Computed values

[r2SCAN+U] rhombohedral Cu2Ni3O8 (R-3m): theoretical density = 5.36 g/cm^3, energy relative to competing phases = 122 meV per atom, DOS(EF) = 0.32 per eV per atom